Computed values

Crystal  Symmetry  Method  Result
Ta5S8  P63/mmc  r²SCAN  resistivity times mean free path along worst axis 73.8 ×10⁻¹⁶ Ω m²; spin polarisation of current 7 %
MnCo2Zn  Imm2  r²SCAN  resistivity times mean free path along worst axis 12.9 ×10⁻¹⁶ Ω m²; spin polarisation of current 90 %
LaPtSb  P63/mmc  r²SCAN+rVV10  resistivity times mean free path along worst axis 126 ×10⁻¹⁶ Ω m²
Sr6Au5Sb  Immm  r²SCAN  resistivity times mean free path along worst axis 35.9 ×10⁻¹⁶ Ω m²
Hf2WSi2  P4/mbm  r²SCAN  resistivity times mean free path along worst axis 33.7 ×10⁻¹⁶ Ω m²
TlVF2  R-3m  r²SCAN+U+rVV10  resistivity times mean free path along worst axis 728 ×10⁻¹⁶ Ω m²
YScMg3  P-1  r²SCAN  resistivity times mean free path along worst axis 25.5 ×10⁻¹⁶ Ω m²; spin polarisation of current -6 %
RuCuZn  P4/nmm  r²SCAN  resistivity times mean free path along worst axis 20.7 ×10⁻¹⁶ Ω m²
MgNi5As3  Cmcm  r²SCAN  resistivity times mean free path along worst axis 28.8 ×10⁻¹⁶ Ω m²
MoIrP  Pnma  r²SCAN  resistivity times mean free path along worst axis 99.6 ×10⁻¹⁶ Ω m²
Ca3Y3Pd4  Amm2  r²SCAN  resistivity times mean free path along worst axis 29.5 ×10⁻¹⁶ Ω m²
Zr2PdGa3  Cm  r²SCAN  resistivity times mean free path along worst axis 22.6 ×10⁻¹⁶ Ω m²
La3Cu4Si4  Immm  r²SCAN  resistivity times mean free path along worst axis 47.8 ×10⁻¹⁶ Ω m²
Lu5Ir2  C2/c  r²SCAN  resistivity times mean free path along worst axis 46.1 ×10⁻¹⁶ Ω m²
Sc4Rh3Au  P4/mmm  r²SCAN  resistivity times mean free path along worst axis 16.2 ×10⁻¹⁶ Ω m²
Nb2IrPd2  Immm  r²SCAN  resistivity times mean free path along worst axis 21.8 ×10⁻¹⁶ Ω m²